Calculated properties

- SrSnF$_6$ (R$\bar{3}$, rhombohedral): GAM mean electron mass 0.72 m_e
- HfIr$_2$Cu (P4/mmm, tetragonal): PET-MAD-S 1.6 (machine-learned potential) elastic constant C44 115.9 GPa, Poisson's ratio (Hill average) 0.331, longitudinal speed of sound in a polycrystal 4.527 km/s, transverse speed of sound in a polycrystal 2.274 km/s, elastic Debye temperature 307.8 K